First-principles data

When germanium substituting for selenium (Ge_Se) in cubic zinc monoselenide is calculated with DD-RSH-CAM, the distance from the Ge atom to its nearest neighbour, Zn (charge -2) is 2.33 Å and the displacement of the Ge atom from the lattice site (charge -2) is 0.05 Å.
When the reaction O-H* + MoCl5 → O-MoCl4* + HCl at a full inhibitor layer of trimethoxy(propyl)silane (bound by Si(nPr)(OMe)3 + H* → SiC5H13O2* + CH4O; 1.8 per nm²) on TiN(111), with a full layer of O in the places of the next N, and H on one O in three (1.62 nm² cell, gas at 10 Pa) is calculated with transition-state theory on rev-vdW-DF2//r2SCAN+rVV10 (remark: not checked against measurements; each molecule is taken to wait as the bound ion; with estimated vibrations), the Arrhenius activation energy of desorption of the gaseous product (400 °C) is 0.25 eV and the log10 of the rate constant of desorption of the gaseous product in s⁻¹ (400 °C) is 12.7.
We ran BEEF-vdW + harmonic transition-state theory on rescaled rev-vdW-DF2 geometries and vibrations on outward diffusion of H at the Ir(111) surface (1.7 H atoms/nm², from its most stable site up to 2.15 Å deep to that on the surface, no tunneling) and found that its log10 of the rate constant in s⁻¹ (200 °C) is 12.8, its log10 of the rate constant in s⁻¹ (300 °C) is 12.9 and its log10 of the rate constant in s⁻¹ (400 °C) is 13.0.
We ran HSE06 on r2SCAN geometries on a Ga atom (bonded to 4 O; 3.57 Å from the defect) at interstitial H (charge -1; as a hydroxyl; nearest metals Zn at 2.4 Å, Zn at 2.5 Å, In at 2.6 Å, In at 2.6 Å and In at 2.7 Å) in amorphous phase of In-Ga-Zn-O with 2:1:3 cation stoichiometry (remark: such values missed their lab check; a learned potential made the glass; metals trap two of the electrons, and in HSE06 such forms are almost never as stable as charge +1; includes a lasting rearrangement of the glass; the sign means little, as η is near 1) and found that its quadrupole coupling C_Q of ⁷¹Ga is 17.1 MHz.
We ran transition-state theory on optB88-vdW//r2SCAN+rVV10 on the reaction Hf(NMe2)4 → C8H23HfN4* + H* (by C-H scission; Hf(NMe2)4 = tetrakis(dimethylamido)hafnium) at a full inhibitor layer of butanethiol (bound by BuSH → C4H9S* + ½ H2; 5.4 per nm²) on clean platinum (111) surface (surface cell area 1.67 nm², p = 10 Pa) (remark: not checked against measurements; a higher saddle may lie on the way; a product has no bond to the surface, and might desorb; a surface atom is drawn up, over an unknown barrier; an unconfirmed saddle; with estimated vibrations) and found that its log10 of the reverse rate constant in s⁻¹ (250 °C) is 7.6.
We ran r2SCAN with spin–orbit coupling on 1T-cobalt ditelluride (r2SCAN-relaxed structure) (remark: without dispersion, so weakly bound layers or chains may lie too far apart) and found that its product ρλ of resistivity and mean free path (constant mean free path, along a) is 13.3 ×10⁻¹⁶ Ω m², its product ρλ of resistivity and mean free path (constant mean free path, along c) is 34.5 ×10⁻¹⁶ Ω m² and its product ρλ of resistivity and mean free path (constant mean free path, from the conductivity's mean over directions) is 16.7 ×10⁻¹⁶ Ω m².
When C2 adspecies on the Si-terminated (011) surface of PtSi (cell axes b < a < c) is calculated with RPBE//rev-vdW-DF2 (remark: the same calculation in rev-vdW-DF2 missed its lab check), the formation energy (against CH4(g) and H2(g)) is 5.45 eV.
We ran r²SCAN on an O atom (bonded to 2 Ga and 1 Zn; 3.14 Å from the defect) at an O vacancy holding one H (charge +1; as H on metal; the missing O was bonded to 1 In and 2 Ga; nearest metals Ga at 2.0 Å, In at 2.0 Å, Ga at 2.4 Å, Ga at 3.5 Å and Zn at 3.5 Å) in amorphous phase of In-Ga-Zn-O with 2:3:1 cation stoichiometry (remark: such values missed their lab check; a learned potential made the glass) and found that its quadrupole coupling C_Q of ¹⁷O is 5.54 MHz and its field-gradient asymmetry η is 0.47.
We ran HSE06+D3(BJ) on a non-bridging O bonded to one Al near the a-Al2O3/1L WSe2 interface (1.2 Å into the amorphous Al2O3 from interface 2, Fermi level at the VBM of monolayer WSe2, against H2 molecules) (remark: one site in one model; not converged with the cell's size; not checked against measurements) and found that its formation energy from the H-passivated site (charge +1) is 3.73 eV.
When interstitial N2 in amorphous In-Ga-O (In:Ga = 1:1) (EF = E_CBM, with respect to N2(g), site bordering a void, geometry at charge 0: N2 molecule, both N atoms without metal bonds) is calculated with r²SCAN (remark: a learned potential made the glass; not checked against measurements; without dispersion; one site in one model), the formation energy (charge 0) is 0.63 eV.
When the gas-phase dissociative electron attachment e⁻ + GeH2(iBu) → GeH(iBu) + H⁻ is calculated with B2GP-PLYP-D3(BJ)//ωB97X-D3(BJ) (remark: not checked against measurements), the thermochemical threshold energy at 0 K is 1.83 eV.
When Al0.75Sc0.25N (wurtzite), Y content 8.33% of cation sites ((0001) film, biaxial strain ε = -1%, one quasi-random cation arrangement in an Al32Sc12Y4N48 cell) is calculated with GGA-PBEsol (remark: the same calculation in r2SCAN+rVV10 missed its lab check), the electromechanical coupling kt² is 16.0 %.
When an In atom (bonded to 5 O; 2.72 Å from the defect) at interstitial H (charge -1; as a hydroxyl; nearest metals Zn at 2.5 Å, In at 2.7 Å, In at 2.7 Å, Ga at 2.9 Å and Ga at 3.6 Å) in amorphous InGaZnO4 of low density (4.75 g/cm³) is calculated with HSE06 on r2SCAN geometries (remark: such values missed their lab check, which had only other elements; a learned potential made the glass; it may ionize in a larger cell; metals trap two of the electrons, and in HSE06 such forms are almost never as stable as charge +1), the quadrupole coupling C_Q of ¹¹⁵In is -336 MHz.
We ran DD-r2SCAN on cobalt substituting for aluminum (Co_Al) in α-aluminum(III) oxide (R-3c) (charge-state-specific ground-state geometry) (remark: not checked against measurements) and found that its relaxation volume (charge -1, Fermi level at the valence band top) is 5.8 Å³ and its relaxation volume (charge -1, Fermi level at the conduction band bottom) is -2.2 Å³.
We ran transition-state theory with Eckart tunneling on PBE0-D3(BJ)//ωB97X-D3(BJ) on the gas-phase ligand exchange WOCl4 + SiH2I2 → WOCl3I + SiH2ClI (remark: not checked against measurements) and found that its log10 of the rate constant in cm³ molecule⁻¹ s⁻¹ (100 °C, high-pressure limit) is -25.4, its log10 of the rate constant in cm³ molecule⁻¹ s⁻¹ (200 °C, high-pressure limit) is -23.3, its log10 of the rate constant in cm³ molecule⁻¹ s⁻¹ (300 °C, high-pressure limit) is -21.9 and its log10 of the rate constant in cm³ molecule⁻¹ s⁻¹ (400 °C, high-pressure limit) is -20.9.
When the open [1-100] step on the (0001) surface of cobalt metal (Co) (P63/mmc) (stepped (11-24) face without reconstruction, monolayer steps, 2.5 Å terrace width, two alternating step edges averaged) is calculated with GGA-PBEsol (remark: the same calculation in r2SCAN+rVV10 missed its lab check), the step formation energy per period is 945 meV and the step formation energy per length is 222.4 meV/Å.
We ran HSE on ruthenium substituting for indium (Ru_In) in ordered In0.75Al0.25As (P-43m) (alloy with ordered site occupancies) (remark: a lower state may be missing; a further charge may be stable) and found that its highest stable charge is 1 e.
We ran r2SCAN-D4//PBE0-D3(BJ) on gaseous TaH (remark: spin-orbit coupling is treated only roughly; a ground state's spin is unsure) and found that its energy of the quintet relative to the triplet is -12.3 kJ/mol and its energy of the broken-symmetry singlet relative to the triplet is 16.1 kJ/mol.
We ran GGA-PBEsol on the band of the wag of OH2 bonded to Al (the lower in wavenumber of 2 such; one mode per cell) on AlN(0001) with Al on-top site coverages θ(OH) = 0.75 and θ(H2O) = 0.25 (in-plane cell area of 1.0 nm²) (remark: the slab has an unscreened polarization field) and found that its harmonic wavenumber is 1025 cm-1.
We ran RPBE ΔSCF on r2SCAN+rVV10 geometries on a C atom (bonded to 2 H, C and Al, and to Mo of the surface; one of 3 alike) of intact adsorbed AlEt3 on bare Mo(110) (coverage 0.89 per nm²) (remark: not checked against measurements; at best metastable, as a reacted form is lower) and found that its core-level C 1s binding-energy shift (relative to C bonded to 2 H, C and Al in gaseous AlEt3, after adding the adsorbate-free surface's work function) is -1.27 eV.
We ran HSE06 ΔSCF on r2SCAN geometries on an O atom (neighbours Ga at 1.80 Å (which has 5 O), Ga at 1.89 Å (6 O), In at 2.14 Å (6 O)) in amorphous InGaO_x (In/Ga = 1/2) (no defects, quench #2) (remark: not checked against measurements; a learned potential made the glass) and found that its core-level O 1s binding-energy shift (relative to its element's mean in the defect-free film) is -0.51 eV.
When the band of the symmetric N-C stretch of CH3 bonded to N (mixed with the rock of CH3 bonded to N; 2 modes per cell) at the reacting site after the step N-H* + SiMe2(NMe2)2 → N-SiMe(NMe2)2* + CH4 on NH2/NH-terminated β-Si3N4(0001) (6.0 NH2 nm⁻², 6.0 NH nm⁻²) (in-plane cell area of 1.5 nm²) is calculated with r2SCAN+rVV10 (remark: not checked against measurements; the product may have lower forms), the infrared intensity (per cell, field normal to the surface) is 41 km/mol.
We ran LC-ωPBE on a Si dangling bond (backed by three Si) near the interface of HfO2/SiO2 on Si(001) (0.6 Å into the Si from interface 4, the lower (001) face of Si against SiO2, total charge 0, reaction: Si• + H2 → Si-H + H) (remark: one path at one site in one model; the released atom ends up bonded, not free; an end point may not be fully relaxed; the same calculation in HSE06 missed its lab check) and found that its energy of the initial state relative to the neutral dangling bond alone and H2 in the gas is 0.30 eV and its reaction energy from separated reactants to separated products is 1.09 eV.
We ran B3LYP-D4/C-PCM on the GaAs model cluster GaCl2(H2O)-AsH2 at the second intermediate of its gallium–arsenic bond cleavage by HCl in aqueous medium (3 further explicit waters, etchant at 1 mol/L, its parts already together, a path on which the metal first binds the new group; at this point: with the bond whole and a new group other than water on the metal) and found that its Ga-As distance (bond to the leaving group) is 2.466 Å.